First-principles data

hydroxylated (101) face of α-cristobalite SiO2 with 4.9 OH nm⁻² present as single silanols, gain peak (mostly the O-H stretch of hydrogen-bonded OH bonded to Si; the higher in wavenumber of 2 such) in the infrared difference spectrum (after less before, reacting groups only, field normal to the surface, 20 cm-1 line width) of the step O-H* + Mo(NtBu)2(NMe2)2 → O-Mo(NtBu)2(NMe2)* + HNMe2, 1.6 nm² supercell / r2SCAN+rVV10 (remark: not checked against measurements; the product may have lower forms) / IR intensity gain per cell, expressed as a single line of equal peak height: 18 km/mol
Ga(H2PO4)(OH)(H2O)4⁺ (aq), octahedral, singlet, ligand bound by 1 phosphoryl O, protonated at phosphoryl O ×2; ligand, in any protonation state: phosphate / B3LYP-D4/C-PCM with no outer waters / bond length from Ga to the ligand's phosphoryl O: 1.938 Å / Ga–O(hydroxide) bond distance: 1.854 Å / shortest Ga–O(aqua) bond length: 2.041 Å / greatest gallium–oxygen bond length to an aqua ligand: 2.080 Å
CH3CH2CH2CH3(ads) → CH3CH2CH2CH2(ads) + H(ads) on the Ru(10-11) surface / harmonic transition-state theory on RPBE//rev-vdW-DF2 / 300 °C reverse rate constant per site at unit coverages, log10(k/s⁻¹): 5.8 / log10 of the reaction probability per gas-surface collision at 300 °C: -11.7
isolated neutral Lu–Os diatomic system, lowest-energy state found, zero impact parameter, as a function of c.m. collision energy / scalar-relativistic ωB97M-V (remark: not checked against measurements; lacks spin-orbit coupling, which matters here) / distance of closest approach at 1 eV: 1.824 Å / distance of closest approach at 3 eV: 1.746 Å / distance of closest approach at 10 eV: 1.589 Å / distance of closest approach at 30 eV: 1.411 Å / distance of closest approach at 100 eV: 1.186 Å
CsCl-type MgPd, at the r2SCAN equilibrium geometry / r2SCAN+SOC + Boltzmann transport with a constant mean free path (remark: the same calculation in r2SCAN missed its lab check; the lattice has imaginary phonons at 295 K in one or more functionals) / ordinary Hall coefficient for ωcτ ≪ 1 at 295 K (RH < 0 for electrons): -0.629 ×10⁻¹⁰ m³/C
wurtzite AlN in P6_3mc, B on the Al site complexed with C on the N site (B_Al–C_N), most favourable atomic arrangement for each defect charge / HSE06 hybrid DFT (remark: it may have changed its form; not checked against measurements) / change in defect formation energy at -2% biaxial strain in the (001) plane for charge state 0: -288 meV
V_O filled by one H in amorphous In-Zn-O, In:Zn = 5:1, mean over the 3 sites having 3 In and 1 Zn as neighbours / HSE06 hybrid DFT (remark: a learned potential made the glass; not checked against measurements) / H incorporation energy per atom in the vacancy, referenced to H2 gas, charge +2 when empty and +1 when filled, Fermi level at the CBM (negative is favorable): 0.00 eV / H incorporation energy per atom in the vacancy, referenced to H2 gas, charge 0 when empty and +1 when filled, Fermi level at the CBM (negative is favorable): -0.85 eV
gaseous WOCl2⁺, doublet, cation of: dichlorooxotungsten / ωB97X-D3(BJ) / internuclear separation R(W–O): 1.650 Å / distance between the central W atom and a coordinating Cl atom: 2.179 Å / Cl–W–Cl angle: 123 ° / θ(Cl–W–O): 112 °